## Sr$_{2}$ZrTiO$_{6}$ in #123
PBEsol results
remark: doubtful
directionally averaged hole effective mass (harmonic mean): 1.373 mₑ

## Nb$_{2}$V$_{3}$Mo in #166, biaxial ε$_{∥}$ = -1%, (0001) plane
HSE06 results
remark: doubtful: the average over energy may be far from the value at the Fermi level itself, and can even change the other way
density of states N(E) averaged over approximately E$_{F}$ ± 0.2 eV: 0.350 states/eV per atom

## Ca3MgZn2N2P2 in Pm
PBEsol results
cell volume per atom: 17 Å^3/atom

## Pd$_{8}$Mn in #139
HSE03 results
cell volume per atom: 15 Å^3/atom